DFT results

Formula & System & Theory & Remark & Result \\
\hline
wurtzite AlN with Zn on 12.5% of the cation sites and Sn on 12.5% of the cation sites & stress-free, one quasi-random Al36Zn6Sn6N48 cell, uniform polarization reversal through the layered hexagonal structure & PBEsol & the same calculation in r2SCAN+rVV10 missed its lab check; real films switch at far lower fields & forward-switching intrinsic E_c, from the steepest gradient of the energy–polarization path 27.3 MV/cm; backward intrinsic coercive field (maximum-slope estimate from the switching path) 26.4 MV/cm \\
wurtzite AlN & defect pair of a beryllium atom occupying an aluminum lattice site and a germanium atom occupying an aluminum lattice site, charge -1, spin 1/2, about Cs symmetry, nucleus: Al with 4 N at 1.86 to 1.90 Å, 3.16 Å from the atom with the most spin, mean of 2 alike & HSE06 & this charge is never the stable one; rough, as it's sensitive to the k-mesh; the isotropic part lacks core polarization & isotropic ²⁷Al HFCC 13.5 MHz; ²⁷Al dipolar hyperfine coupling b (A_∥ = a_iso + 2b) 1.46 MHz \\
H₂O* + Cl* → HCl* + OH* on Rh(211) (5.6 Cl/nm² precoverage) & surface cell area 1.07 nm² & optB88-vdW//rev-vdW-DF2 & not checked against measurements & surface reaction energy ΔE, each adsorbate in its own cell 0.91 eV \\
rock-salt MgO & cobalt atom occupying a magnesium lattice site, M_tot = 0 μ_B at q = +1, M_tot = 1 μ_B at q = 0, metastable state at q = 0 & HSE06 & the spin is unsure; a lower electronic state was found; such values missed their lab check & spectral width of the emission at T = 0 K (e⁻ capture, initial q = +1) 0.85 eV; full width at half maximum of the emission band at 0 K for hole capture at charge 0 0.75 eV \\
NH₄⁺-assisted Ti–O cleavage by aqueous HF₂⁻ in the Ti(OH)₃-OTi(OH)₃ model of TiO₂ & route starting with metal binding of the new group, in 1 M pre-associated etchant with 3 extra explicit solvent waters & PBE0-D3(BJ)/SMD//B3LYP-D4 & this method missed its lab check; the change with temperature is unreliable; B3LYP-D4 and ωB97M-V disagree, so the saddle may be misplaced; the metal has fewer neighbors than in many solids, so may react far more easily than its film; the metal may hold too few waters; ωB97M-V's barriers on metals are below measured ones; forms with a further bridge, which can be much lower, were left out & log10 of the Eyring rate constant per bond (s⁻¹) at 80 °C and 1 M preassociated etchant 6.4 \\
reaction MoH2(EtCp)2* → MoH(EtCp)2* + H* on Mo(110) & - & harmonic transition-state theory on RPBE//rev-vdW-DF2 & an adsorbate's ring lies on the surface, and has nearly left its metal; it probably has a faster way to split & log10 of the forward rate constant in s⁻¹ at 200 °C 11.4; log10 of the forward rate constant in s⁻¹ at 300 °C 11.8; log10 of the forward rate constant in s⁻¹ at 400 °C 12.0; log10 of the reverse rate constant in s⁻¹ at 300 °C, per site at unit coverages 11.8 \\
m-HfO₂ & tellurium atom occupying an oxygen lattice site, charge +1, spin 1/2, on the O site with 3 Hf at a mean 2.08 Å, about C1 symmetry, nucleus: Te with 2 O at 2.43 to 2.63 Å and 4 Hf at 2.58 to 2.93 Å, part of the defect and with the most spin & r²SCAN on HSE06 geometries & this charge is never the stable one & atomic spin population (Voronoi partitioning) 0.450 electrons \\
reaction Pt(CH3)(Cp)* → Pt(Cp)* + CH3* on Pt(111) & - & r²SCAN+rVV10//rev-vdW-DF2 & this method puts whole depositions too far uphill; an adsorbate's ring lies on the surface, and has nearly left its metal & surface reaction energy ΔE, each adsorbate in its own cell 0.13 eV \\